DFT results

formula	space group	case	functional	remark	result
amorphous oxide of Ga and Zn in the atomic ratio 1:2	-	O atom (neighbours Zn at 1.81 Å (which has 3 O), Ga at 1.86 Å (4 O), Zn at 1.99 Å (4 O); 2.44 Å from the defect) at an O vacancy (charge +2; the missing O was bonded to 1 Ga and 3 Zn; nearest metals Ga at 2.1 Å, Zn at 2.4 Å, Zn at 2.4 Å, Zn at 2.6 Å and Zn at 3.3 Å)	HSE06 ΔSCF on r2SCAN geometries	not checked against measurements; a learned potential made the glass; includes a lasting rearrangement of the glass; without the cell's charged background, about 0.2 eV higher per unit of positive charge	O 1s BE shift vs. mean O BE of the defect-free film -0.43 eV
hafnium (Hf)	#194	diffusion of interstitial F, in the fastest direction, nearly isotropic	RPBE + harmonic transition-state theory on rescaled r2SCAN geometries and vibrations	not checked against measurements	log₁₀[D(100 °C)/(m² s⁻¹)] -22.9; log₁₀[D(400 °C)/(m² s⁻¹)] -15.6; log₁₀[D(800 °C)/(m² s⁻¹)] -12.2; activation energy for diffusion from the Arrhenius slope at 400 °C 1.21 eV; log10 D0 (D0 in m²/s, T = 400 °C) -6.5
diffusion of the interstitial Cu along the Σ7 (321)[-111] symmetric tilt grain boundary in rock-salt TiN	-	-	RPBE	not checked against measurements	migration activation energy Ea,m parallel to [-111] 2.21 eV
diplatinum silicide (Pt2Si)	#139	in tension along [100], other stresses relaxed	r2SCAN	-	transverse strain ε_[010] under an applied tensile strain of 1% -0.6 %; transverse strain ε_[010] under an applied tensile strain of 2.5% -1.4 %; transverse strain ε_[010] under an applied tensile strain of 5% -2.9 %; transverse strain ε_[010] under an applied tensile strain of 7.5% -4.1 %; transverse strain ε_[010] under an applied tensile strain of 8.8% -4.7 %; transverse strain ε_[010] under an applied tensile strain of 9.4% -5.0 %
corundum (alumina)	-	Hf_Al-N_O complex, in its lowest form at each charge	DD-r2SCAN	not checked against measurements	E(-/0) - E_VBM 8.61 eV; pressure coefficient of ε(0/-1) − EV 14 meV/GPa; ∂(E_CBM − ε(0/-1))/∂P 37 meV/GPa
a single Pb adatom on bare tetragonal W2N(001), of the β-Mo2N type	-	-	r2SCAN+rVV10	this method missed its lab check on barriers; the slab's magnetism may be an artefact; the surface is metastable, as it has a lower form	hopping barrier along the easiest diffusion direction 1.058 eV
periclase (magnesium oxide)	-	Nb_Mg defect, net spin 0 μB at charge +3 and 1 μB at charge +2	HSE06	the carrier changes its orbital on the way; from an extrapolated curve; such barriers missed their lab check, and real ones can be far lower	classical electron capture barrier at charge +3 from the configuration coordinate diagram 1.43 eV
a shorted capacitor of polar (Pca21) Hf0.5Zr0.5O2 (001) between Ti-ended TiN(111) electrodes	-	8 cation planes thick, ordered alloy, rock-salt TiN strained to fit the film, abrupt single-domain model, polarization counted from cubic fluorite, with 1/2 F added for each outermost cation at its top interface, at the bottom electrode	r2SCAN+rVV10	this method missed its lab check; sensitive to spin; includes any change in the interface's bonding	change in the interfacial barrier EC − EF on ferroelectric switching (P away from minus toward the electrode) 0.54 eV; effective electrode screening length (λ_eff) 0.046 Å